First-principles data

Within LDA, SeF6 (space group Im-3m) (at 6 GPa) is found to have a calculated band gap of 4.27 eV.
Within HSEsol+SOC, Al₂TlZr (space group P4/mmm) is found to have a calculated band gap of 0.00 eV.
Within HSE06, Sr₂GeO₂S₂ (space group C2/m) (on the lattice of Sr2SnO2S2) is found to have a calculated band gap of 2.80 eV.
Within r2SCAN+D3(BJ), ZrS₂ (space group P6₃mc) (-1% biaxial strain in the (0001) plane) is found to have a calculated band gap of 1.26 eV. In the lab, unstrained ZrS2 (C6, P-3m1) shows a band gap of 1.68 eV (indirect).
Al₆CuRu₂ (space group C2/m) was studied in AM05, where its calculated band gap equals 0.00 eV.
Kr (space group Im-3m) was studied in HISS, where its calculated band gap equals 9.27 eV. In experiments on Kr (solid), the band gap is 11.6 eV (direct).
SeS (space group P1) (+3% biaxial strain in the (001) plane) was studied in HSE06+D3, where its calculated band gap equals 2.82 eV.
NiZn₂Ag₃Na₃O₆ (space group P31m) was studied in PBEsol, where its calculated band gap equals 0.00 eV.
Within LDA, Ga₄Ag₂YCa (space group Amm2) is found to have a calculated band gap of 0.00 eV.
CoBaC₂O₆ (space group R3̄m) (spins alternating (10-11) planes) was studied in HSE12s (remark: doubtful: the cells may be in different spin or electronic states, so their differences needn't come from the stated change), where its calculated band gap equals 6.02 eV.
VHf₃Se₈ (space group R3̄m) was studied in r2SCAN+D3(BJ), where its calculated band gap equals 0.00 eV.
SnMg₃Si₂O₈ (space group C2/m) (-1% biaxial strain in the (100) plane) was studied in evGW0@PBEsol, where its calculated band gap equals 3.92 eV.